crystal & symmetry & system & method & remark & result \\
\hline
atomic S adsorbed on TiN(111), with a full layer of NH in the places of the next N & - & coverage 1.08 per nm² & r²SCAN+rVV10 & an idealized termination; a bond of the surface opens & shortest interfacial S-Ti bond, adsorbate S to substrate Ti 2.13 Å \\
amorphous Ta₂O₅ (4.7 OH per nm²) with Ru(tmm)(CO)₃ chemisorbed as O-Ru(CO)₃(tmm·H)* via H transfer from O-H* to the tmm ligand & - & reaction Ru(CO)3(tmm·H)* + H2 → RuH(CO)3* + tmm·H2, 1.27 nm² cell, gas at 10 Pa & transition-state theory on rev-vdW-DF2//r²SCAN+rVV10 & not checked against measurements; one patch of a glass that a learned potential made; the slab has a lower form; with estimated vibrations & common logarithm of the forward reaction rate coefficient (per second, from the adsorbed state) at 250 °C -2.3 \\
clean Si(001)-2×1 & - & band of the Ge-Si stretch of SiH2 bonded to Ge and Si (mixed with the motion of the slab's own bonds; one mode per cell) at the reacting site after the step Si2H6(g) → Si2H5* + H* (at the two atoms of one dimer (bare Si and bare Ge)), 2.4 nm² cell & r²SCAN+rVV10 & not checked against measurements; this method's intensities are noisy on Si and Ge, and weak ones by twofold or more; the product may have lower forms & IR intensity per cell with the field normal to the surface 0.0 km/mol \\
rutile MgF₂ & - & interstitial B & HSE06 & a lower state may be missing; this method missed its lab check & most positive stable charge state 3 e; lowest thermodynamically stable charge state -1 e \\
nitrogen incorporated in place of oxygen in the amorphous InGaZnO₄ network & - & at an O site originally bonded to Ga at 1.82 Å, In at 2.10 Å, In at 2.11 Å & HSE06 & a learned potential made the glass; not checked against measurements, and a related check on crystals missed; the RPA puts such levels lower in energy; one site in one model & transition level ε(+/-) measured down from the CBM 0.75 eV \\
vacuum-separated Hf₀.₅Zr₀.₅O₂ (111) slab containing 5 cation layers and constructed from the monoclinic structure (space group P21/c) & - & Hf and Zr in alternate planes, with 1 × (O replaced by 2 F) on each face per 49 Å² cell & r²SCAN+rVV10 & not checked against measurements & eff. coordination no., cation layer 1 from the higher-vacuum-level side 5.8; eff. coordination no., cation layer 2 from the higher-vacuum-level side 6.7; eff. coordination no., cation layer 3 from the higher-vacuum-level side 6.7; eff. coordination no., cation layer 4 from the higher-vacuum-level side 6.7; eff. coordination no., cation layer 5 from the higher-vacuum-level side 5.8 \\
otherwise H-covered Si(001)-2×1, with one Ga atom as the first atom's partner in its dimer & - & reaction Cl* + H* → HCl(g) (recombinative desorption) at neighbouring atoms of two dimers in one row (Si-Cl and Si-H), no H on Ga, 2.36 nm² cell & RPBE//r²SCAN+rVV10 & r2SCAN+rVV10 missed its lab check on barriers; a lower path may exist & barrier height 2.67 eV; reverse activation barrier measured from the adsorbed final state -0.03 eV; overall activation energy, largest rise from any state to a later one, with desorption included 2.71 eV \\
CaSi2 & R-3m & interstitial Si & r2SCAN & not checked against measurements & effective energy of formation of the defect at 300 °C, stoichiometric crystal 2.41 eV \\